Calculated properties

Mo4WS4Se6 [Cm], 2D sheet, 1 layer thick by rVV10 -> electron band mass 0.52 m_e
Ni2PdGe2 [Pm] by HSE06 hybrid DFT (remark: doubtful: it includes the strain energy of another functional's geometry) -> formation energy from the elements -0.39 eV atom⁻¹
Zn3AuIr2 [C2/m] by r2SCAN meta-GGA -> DOS within ~0.4 eV of E_F 0.210 states/eV per atom
15R-SiC, Mn-on-Si substitution (Mn_Si) (site 2 of 5), substituted fraction x = 1/20 by HISS (remark: doubtful) -> computed largest gap near E_F 0.587 eV [experiment: undoped SiC (15R, R3m): band gap 2.9 eV (indirect)]
TiC [P63/mmc] by r2SCAN meta-GGA -> computed bandgap energy 0.00 eV
Al3In2PAs4 (010) surface [Cm], film 4.1 angstroms in thickness by r2SCAN meta-GGA -> electron affinity χ 3.53 eV
Li2RbAsCl6 [R-3] by HSE06 hybrid DFT -> lattice constant a 6.397 angstrom, lattice constant c 23.54 angstrom, density 2.311 g/cm3, mean nearest-neighbor separation 2.584 angstrom, average distance d_avg from Li to the 6 nearest atoms 2.577 angstrom
Ag2Pt12ZrHf [I4/mmm] by SCAN+rVV10 (remark: doubtful: it includes the strain energy of another functional's geometry) -> ΔE_mix vs. Cmmm HfPt6Ag and Cmmm ZrPt6Ag 0.251 meV atom⁻¹
Cu2Pd7 [P-31m] by r2SCAN+D3(BJ)-ATM -> DOS within ~0.4 eV of E_F 1.253 states/eV per atom
rinneite (FeNaK3Cl6) by N12 -> maximum local spin moment 3.432 μ_B
Zn5S2SeTe2 [R3m], neutral Te vacancy (site 2 of 2), 40-atom cell, from the pure elements by r2SCAN meta-GGA -> defect formation enthalpy ΔH_f 3.08 eV
Cd5HgSeTe5 [P3m1], Ga substituting for Hg, 1 in 4 by r2SCAN meta-GGA (remark: doubtful: the moment doesn't fit the electron count, so bands are partly filled on this k-mesh) -> total spin moment per cell 0.556 μ_B, maximum local spin moment 0.105 μ_B
Cu2RbBr3 [Cmcm], neutral Cu interstitial (Cu_i), supercell size: 24 atoms by r2SCAN meta-GGA -> total spin moment per cell 0.994 μ_B, maximum local spin moment 0.194 μ_B
TiO2-II [Pbcn], Ag-on-Ti substitution (Ag_Ti), Ag doping level: 25% by WC (remark: doubtful: the moment doesn't fit the electron count, so bands are partly filled on this k-mesh) -> total spin moment per cell 0.779 μ_B, maximum local spin moment 0.232 μ_B
CsTeSe3 [P21/c] by PET-OMAD-S (machine-learned potential) -> atomic volume 32.2 A^3/atom
Hg2MgS3 (010) surface [Imm2], film 12.3 angstroms in thickness by DFT (PBEsol) -> ionization potential 6.05 eV